CoFeIrV [Pmmm] by r2SCAN meta-GGA → theoretical bandgap 0.00 eV